DFT results

r2SCAN run on 2H-barium manganese trioxide(10-10) (space group #194) finished: ionization energy = 4.23 eV
r2SCAN run on lithium hydride(110) (space group #216) finished: ionization energy = 5.61 eV
r2SCAN run on Ba2Sb2Te5(101) (space group #14) finished: ionization energy = 4.55 eV
r2SCAN run on LiBa4YIr2O12(0001) (space group #166) finished: ionization energy = 3.91 eV
r²SCAN+rVV10 run on strontium silver bismuth arsenide Sr2Ag2BiAs (space group #59), (111)-oriented surface finished: ionization energy = 3.09 eV
r²SCAN+rVV10 run on lead(II) chromate(100) (space group #141), no spin finished: ionization energy = 7.37 eV
r²SCAN+rVV10 run on barium cadmium tin telluride BaCdSnTe4 (space group #40), (110)-oriented surface finished: ionization energy = 5.60 eV
r2SCAN run on holmium palladium arsenide HoPdAs (space group #62), (210)-oriented surface (remark: 4f levels left out) finished: ionization energy = 3.95 eV
r2SCAN run on Cu2ZnCr8TiS16 (space group P-4m2), (110) surface finished: ionization energy = 5.47 eV
r2SCAN run on lanthanum gallium technetium oxide LaGaTcO5 (space group #55), (201)-oriented surface finished: ionization energy = 4.29 eV
r2SCAN run on BiMn3O6 (space group P-1), (010) surface finished: ionization energy = 4.63 eV
r2SCAN run on barium gold antimonide Ba5AuSb3 (space group #193), (0001)-oriented surface finished: ionization energy = 2.84 eV
r2SCAN run on beta-dialuminium titanium pentaoxide(011) (space group #63) finished: ionization energy = 7.19 eV
r²SCAN+rVV10 run on AsF5 (space group P63/mmc), (10-10) surface finished: ionization energy = 10.56 eV
r2SCAN run on germanium disulphide(001) (space group #137) finished: ionization energy = 5.96 eV
r²SCAN+rVV10 run on SbC2N2F5 (space group Cmcm), (111) surface finished: ionization energy = 10.11 eV